DFT results

* Zr3N4 (space group Cmmm): r²SCAN D_calc 5.80 g cm⁻³, signed distance to the hull of all other phases (positive above) 228 meV/atom, E_coh 6.75 eV atom⁻¹, DOS at E_F 0.20 per eV per atom; vs observed: Zr3N4 (cubic (c-Zr3N4), I-43d): density = 7.15 g/cm³
* Sn3CrInZn7ON11 (space group Pm): Meep, on r2SCAN with the gap of HSE06 wire-grid PER at 193 nm 57.0 dB, pass-axis transmittance of the wire grid at 193 nm 28 %